1. B5N4P [Imm2]: r²SCAN (remark: without LO-TO splitting) highest zone-center phonon 1140 cm-1
2. LaYSn2 [No. 123]: r²SCAN calculated band gap 0.00 eV